When a surface Hf atom (bonded to 4 O and 4 F; 2.4 Å below the adsorbate-free surface's top heavy atom) beside reacted AlHMe2 (split into CH3Al (on F) and CH4 (with no bond to the surface)) on fluorinated monoclinic HfO2(-111), with 18.3 F per nm² (coverage 0.76 per nm²) is calculated with r2SCAN ΔSCF on r2SCAN+rVV10 geometries (remark: its lab check passed, but had no case like this; the surface is metastable, as it has a lower form; its calibration, in a metal, may not carry over; other products may be lower; less sure, as electrons probably drifted into a level that the hole pulls down; less sure for a transition metal in a compound), the core-level Hf 4f7/2 binding energy (from the vacuum level of the adsorbate-free surface, calibrated to one measured line) is 22.94 eV. When a Hf atom (bonded to 4 N, and to 2 N of the surface) of intact adsorbed Hf(NMe2)4 on β-Si3N4(10-10) with 4.5 NH2 and 4.5 NH per nm² (coverage 0.76 per nm²) is calculated with PBEsol ΔSCF on r2SCAN+rVV10 geometries (remark: its lab check passed, but had no case like this; its calibration, in a metal, may not carry over; less sure for a transition metal in a compound), the core-level Hf 4f7/2 binding energy (from the vacuum level of the adsorbate-free surface, calibrated to one measured line) is 18.31 eV. We ran PBEsol ΔSCF on r2SCAN+rVV10 geometries on a Hf atom (in C16H41HfN4; bonded to 4 N, and to O of the surface) of reacted Hf(NEt2)4 (turned into C16H41HfN4 (with H from the slab, on O)) on Si(100)-(2×1):H,OH with one of each on every dimer and all OH along the same edge of the row (adsorbed at an areal density of 0.42/nm²) (remark: its lab check passed, but had no case like this; the surface is metastable, as it has a lower form; its calibration, in a metal, may not carry over; other products may be lower; less sure for a transition metal in a compound) and found that its core-level Hf 4f7/2 binding energy (from the vacuum level of the adsorbate-free surface, calibrated to one measured line) is 19.83 eV. We ran r2SCAN ΔSCF on r2SCAN+rVV10 geometries on a Hf atom (in C9H24HfN3; bonded to 3 N, and to 2 O of the surface) of the adsorbed product of the step O-H* + Hf(NEtMe)4 → O-Hf(NEtMe)3* + HNEtMe on hydroxylated wurtzite ZnO(10-10), with 3.0 terminal OH, 3.0 bridging OH and 3.0 H2O per nm² (coverage 0.75 per nm²) (remark: its lab check passed, but had no case like this; its calibration, in a metal, may not carry over; the product may have lower forms; less sure for a transition metal in a compound) and found that its core-level Hf 4f7/2 binding energy (from the vacuum level of the adsorbate-free surface, calibrated to one measured line) is 19.89 eV.